HSE predicts that ordered Zr0.5Ti0.5TaSi [I4mm] has a density of states within about 0.4 eV of the Fermi energy of 0.407 states/eV per atom and an ω_max(Γ) of the simulation cell of 402.6 1/cm.

LDA predicts that ordered Sc2TiMg0.5Zn0.5N [I4/mmm] has a density of states within about 0.4 eV of the Fermi energy of 0.696 states/eV per atom.

LDA gives Ta4Ni3 [P6/mmm] a density of states within about 0.4 eV of the Fermi energy of 0.906 states/eV per atom.

AM05 predicts that Pd3AgAuSn [Pm] has a density of states within about 0.4 eV of the Fermi energy of 0.316 states/eV per atom.

MS-B86bl predicts that L12 titanium trialuminide [Pm-3m] has a density of states within about 0.4 eV of the Fermi energy of 0.545 states/eV per atom.

GGA-PBEsol gives Ti4TaWAl6 [C2/m] a density of states within about 0.4 eV of the Fermi energy of 0.680 states/eV per atom.

r2SCAN+rVV10 predicts that Ni2InF8 [C2/m] (on the lattice of Pd2InF8) has a density of states within about 0.4 eV of the Fermi energy of 0.285 states/eV per atom, a spin polarisation in the vicinity of the Fermi level of -82.81 % and a max. atomic spin moment ms of 1.988 μ_B.

r²SCAN gives TiCoNi [Imma] (remark: doubtful) a density of states within about 0.4 eV of the Fermi energy of 1.049 states/eV per atom, a spin polarisation in the vicinity of the Fermi level of -32.82 %, an ω_max(Γ) of the simulation cell of 393.8 1/cm and a max. atomic spin moment ms of 1.463 μ_B.

WC gives TiNi3 [Fmmm] a density of states within about 0.4 eV of the Fermi energy of 0.976 states/eV per atom.

r²SCAN predicts that Nb2Ni3RhAl6 [I4mm] has a density of states within about 0.4 eV of the Fermi energy of 0.455 states/eV per atom, an ω_max(Γ) of the simulation cell of 367.7 1/cm and a mixing enthalpy with respect to P4/mmm NbNi2Al3 and P4/mmm NbRh2Al3 of 17.48 meV per atom.

PBEsol+D3(BJ) gives Ba2Ga2AlSi [P-4m2] a density of states within about 0.4 eV of the Fermi energy of 0.481 states/eV per atom.

MS0 predicts that ordered Mg2.5Cd0.5Pt2Au [I4/mmm] has a density of states within about 0.4 eV of the Fermi energy of 0.245 states/eV per atom and a mixing enthalpy with respect to P4/mmm Mg3Pt2Au and P4/mmm Cd3Pt2Au of 3.011 meV per atom.

LDA gives ordered AuPSe1.5S0.5 [P1] a density of states within about 0.4 eV of the Fermi energy of 0.238 states/eV per atom.

GGA-PBEsol gives SiSe2 (silicon(IV) selenide) [Pa-3] a density of states within about 0.4 eV of the Fermi energy of 0.413 states/eV per atom.

GGA-PBEsol gives Hf2ZrTa3Cr6 [Cmmm] a density of states within about 0.4 eV of the Fermi energy of 1.433 states/eV per atom, a spin polarisation in the vicinity of the Fermi level of -16.47 %, a polycrystalline shear modulus in the Voigt-Reuss-Hill approximation of 58.93 GPa, a modulus of elasticity (Hill average) of 158.7 GPa, a max. atomic spin moment ms of 0.605 μ_B and a νH of 0.346.

LDA gives Ta2WZrSe8 [P3m1] a density of states within about 0.4 eV of the Fermi energy of 0.468 states/eV per atom.

r²SCAN gives NaTiFeBiO6 [R3] a density of states within about 0.4 eV of the Fermi energy of 0.208 states/eV per atom, a spin polarisation in the vicinity of the Fermi level of 98.73 %, an ω_max(Γ) of the simulation cell of 757.9 1/cm and a max. atomic spin moment ms of 3.346 μ_B.

optPBE-vdW gives Rh3As2 [P-4m2] a density of states within about 0.4 eV of the Fermi energy of 0.632 states/eV per atom.

GGA-PBEsol predicts that La3Y3Bi3Te2Se [Cm] (at p = 4 GPa) has a density of states within about 0.4 eV of the Fermi energy of 0.447 states/eV per atom.

HISS gives ordered Ta1.5Nb0.5HfC3 [P3m1] (lattice parameters set to Ta3NbTi2C6 values) a density of states within about 0.4 eV of the Fermi energy of 0.204 states/eV per atom.

GGA-PBEsol predicts that BaLaZnIn3 [P3m1] has a density of states within about 0.4 eV of the Fermi energy of 0.431 states/eV per atom, a polycrystalline shear modulus in the Voigt-Reuss-Hill approximation of 27.90 GPa, a modulus of elasticity (Hill average) of 67.18 GPa, an ω_max(Γ) of the simulation cell of 159.2 1/cm, a νH of 0.204 and a longitudinal sound speed in the polycrystalline material of 3.364 km s⁻¹.

SCAN gives Al2InP3 [P6322] a density of states within about 0.4 eV of the Fermi energy of 0.283 states/eV per atom.

r²SCAN gives CrCu3Te4 [P-43m] a density of states within about 0.4 eV of the Fermi energy of 0.515 states/eV per atom, a spin polarisation in the vicinity of the Fermi level of 24.74 %, an ω_max(Γ) of the simulation cell of 259.7 1/cm and a max. atomic spin moment ms of 2.586 μ_B.

rev-vdW-DF2 gives W2ZnO4 [Fd-3m] (biaxially strained by -1.5% in the (111) plane) a density of states within about 0.4 eV of the Fermi energy of 0.408 states/eV per atom.